{"formula": "Hf₈C₅N₃", "sg": "R3̄m, rhombohedral", "xc": "DFT (r2SCAN)", "density of states within about 0.4 eV of the Fermi energy [states/eV per atom]": 0.192}
{"formula": "Sc₂HfB₆", "sg": "P6/mmm, hexagonal", "xc": "mBEEF", "density of states within about 0.4 eV of the Fermi energy [states/eV per atom]": 0.232}
{"formula": "Ga₂PSb", "case": "(010) surface slab, film thickness ca. 7 Å, Miller–Bravais indices {11-20} in the hexagonal parent, Al substitution at the outermost Ga positions", "xc": "DFT (PBEsol)", "remark": "doubtful", "density of states within about 0.2 eV of the Fermi energy [states/eV per atom]": 0.401}
{"formula": "ZnMoN2", "sg": "P63/mmc", "case": "(11-20) surface, 5.8 Å film", "xc": "DFT (r2SCAN)", "mean NN distance [Å]": 1.912, "slab thickness d between the centres of the outermost atoms [Å]": 4.606, "shortest nearest-neighbor distance [Å]": 1.856}
{"formula": "TiAuAl", "case": "(112̄0) surface slab, approximately 11 Å thick", "xc": "hybrid DFT (HSE06)", "WF [eV]": 4.6}
{"formula": "Fe3B4", "sg": "Immm", "case": "S substituting for B (9-fold site), 1 in 20", "xc": "hybrid DFT (HSE06)", "remark": "doubtful", "substitution energy E_sub [eV]": 2.3}
{"formula": "Li₂ZnSiS₄", "sg": "I4̄, tetragonal", "xc": "DFT (PBEsol)", "computed bandgap energy [eV]": 3.2, "measured": "Li2ZnSiS4 (orthorhombic): band gap 3.9 eV"}
{"formula": "InBN₂ (110)", "sg": "I4̄2d, tetragonal", "case": "7.9 Å thick layer", "xc": "hybrid DFT (HSE06)", "computed bandgap energy [eV]": 1.9}
{"formula": "MgLaRu₂Ge₂", "sg": "P4mm, tetragonal", "case": "neutral antisite germanium on the ruthenium sublattice, 24 atoms/cell", "xc": "optB88-vdW", "density of states within about 0.4 eV of the Fermi energy [states/eV per atom]": 0.479}
{"formula": "NbWCr₂", "sg": "P4/mmm, tetragonal", "case": "neutral missing tungsten atom, 32 atoms/cell", "xc": "hybrid DFT (HSE06)", "density of states within about 0.4 eV of the Fermi energy [states/eV per atom]": 0.609}
{"formula": "Sc₂CF₂", "sg": "P3̄m1, trigonal", "xc": "HSE06+D3", "computed lowest direct band-gap energy E_dir [eV]": 2.404}
{"formula": "Li₂InAlSe₄", "sg": "I4̄2m, tetragonal", "case": "lead-on-indium substitution, substitution level 1/4", "xc": "hybrid DFT (HSE06)", "remark": "doubtful: it includes the strain energy of another functional's geometry", "substitution energy E_sub [eV]": 1.5}
{"formula": "In2Cu2Sn", "sg": "C2/c", "xc": "DFT (r2SCAN)", "remark": "without LO-TO splitting", "highest Γ-point phonon frequency [1/cm]": 215}
{"formula": "LaV2Si2C", "sg": "P4/mmm", "case": "Ge substituting for Si, 1 in 8", "xc": "OFR2", "density of states within about 0.4 eV of the Fermi energy [states/eV per atom]": 0.652}
{"formula": "NiAuBi₃", "sg": "P2₁/m, monoclinic", "xc": "MACE-MPA-0 (machine-learned potential)", "arithmetic mean of the Voigt and Reuss shear moduli [GPa]": 14.58, "aggregate Young's modulus Y (VRH) [GPa]": 39.63, "isotropic Poisson ratio (VRH)": 0.359, "longitudinal sound velocity vl (polycrystalline) [km s⁻¹]": 2.408, "polycrystalline transverse sound velocity [km s⁻¹]": 1.129, "elastic-constant Debye temperature TD [K]": 128.4}
{"formula": "PdAuAl₄", "case": "(101) surface slab, slab thickness ca. 14 Å, Miller indices {111} in the underlying cubic lattice, Ga substitution at the outermost Al positions", "xc": "hybrid DFT (HSE06)", "WF [eV]": 4.4}
{"formula": "SnPt3Se8", "sg": "P-3m1", "case": "In substituting for Pt (site 1 of 2), 1 in 9", "xc": "r²SCAN+D3(BJ)", "substitution energy E_sub [eV]": -0.2}
{"formula": "Fr₂AgBiI₆", "sg": "Fm3̄m, cubic", "case": "lead-on-bismuth substitution, substitution level 1/4", "xc": "PET-MAD-S 1.6 (machine-learned potential)", "substitution energy E_sub [eV]": -0.9}
{"formula": "Hf3Pt2Se10", "sg": "C2/m", "case": "sheet, 2 layers", "xc": "GAM", "direction-averaged hole mass mh (harmonic mean) [m_0]": 0.387}
{"formula": "Nb5In2", "sg": "C2/m", "case": "(100) surface, 5.0 Å film", "xc": "GAM", "WF [eV]": 3.6}
{"formula": "Bi2Sb4Se4Te5", "sg": "P1", "case": "neutral Sb vacancy (site 2 of 4), 30-atom cell, from the pure elements", "xc": "N12", "remark": "doubtful: it includes the strain energy of another functional's geometry", "defect formation energy [eV]": 1.6}
{"formula": "Hf₃CSb", "sg": "Cmcm, orthorhombic", "xc": "rMS-RPBEl", "density of states within about 0.4 eV of the Fermi energy [states/eV per atom]": 0.406}
{"formula": "Ba₂SrPd (010)", "sg": "Immm, orthorhombic", "case": "9.1 Å thick layer", "xc": "hybrid DFT (HSE06)", "remark": "doubtful: it includes the strain energy of another functional's geometry", "surface energy σ [J/m²]": 0.4}
{"formula": "CaTiPbO₅", "sg": "P1̄, triclinic", "xc": "LDA+U", "computed bandgap energy [eV]": 1.2}